Calculated properties

| Crystal | Symmetry | Case | Method | Cleavage energy [J m⁻²] |
|---|---|---|---|---|
| GeSb2Se4 | R3m, No. 160 | isolated sheet, 1 ML | rev-vdW-DF2 | 0.37 |